Calculated properties

Q: What does DFT-r2SCAN give for InScSr (P63/mmc)?
A: The ε2 at 3 eV excluding the intraband (Drude) term is 13 and the ε2 at 5 eV excluding the intraband (Drude) term is 7.6.

Q: What does DFT-r2SCAN give for SnIn2Rh (Cmcm)?
A: The PDOS(EF) of rhodium 4d orbitals per eV per atom of Rh is 0.32, the PDOS(EF) of indium 5s orbitals per eV per atom of In is 0.056, the PDOS(EF) of indium 5p orbitals per eV per atom of In is 0.25, the PDOS(EF) of tin 5s orbitals per eV per atom of Sn is 0.096 and the PDOS(EF) of tin 5p orbitals per eV per atom of Sn is 0.23.

Q: What does r2SCAN+rVV10 give for YCaCsBr6 (P-31c)?
A: The Cs 5p electron count per atom (filled states) is 6.0, the centroid of the occupied Cs 5p PDOS (E_VBM = 0) is -6.07 eV, the Y 4d electron count per atom (filled states) is 1.7, the Br 4p electron count per atom (filled states) is 5.6 and the centroid of the occupied Br 4p PDOS (E_VBM = 0) is -0.85 eV.

Q: What does r2SCAN+rVV10 give for 3R-molybdenum sulfide selenide (R3m)?
A: The conduction-band effective mass is 0.70 m0.

Q: What does DFT-r2SCAN give for BiZrHfP (P63mc)?
A: The bulk resistivity times mean free path along the axis where the product is largest is 47.8 ×10⁻¹⁶ Ω m².

Q: What does DFT-r2SCAN give for In3SeS3 (I-43m)?
A: The EFG tensor eigenvalue Vzz for S is -3.36 ×10²¹ V/m², the EFG asymmetry (S) is 0.04, the size of the S NMR quadrupolar coupling CQ is 5.65 MHz and the highest zero-field quadrupole resonance frequency of the S nuclei is 2.82 MHz.

Task: estimate the r2SCAN shifted to the HSE06 gap result for Cu2BaGeS4 (I222).
Answer: long-wavelength index of refraction 2.38, high-frequency dielectric constant 5.68, n at 589 nm 2.54, static electronic birefringence 0.105, 589 nm birefringence 0.141 and lowest photon energy with direct absorption coefficient α_dir ≥ 1 μm⁻¹ 2.68 eV

Q: What does r2SCAN+rVV10 give for KEuPSe4 (P21/m)?
A: The size of the Eu NMR quadrupolar coupling CQ is 158 MHz, the highest zero-field quadrupole resonance frequency of the Eu nuclei is 44.6 MHz, the EFG tensor eigenvalue Vzz for P is 0.64 ×10²¹ V/m² and the EFG asymmetry (P) is 0.75.